Computed values

[r²SCAN] La₃Au₄Sn₂ (C2/m, #12): Sn 5s PDOS per atom integrated over occupied states = 1.4, Sn 5s-band center vs. E_F (occupied states) = -7.48 eV, Sn 5p PDOS per atom integrated over occupied states = 3.1, Sn 5p-band center vs. E_F (occupied states) = -2.31 eV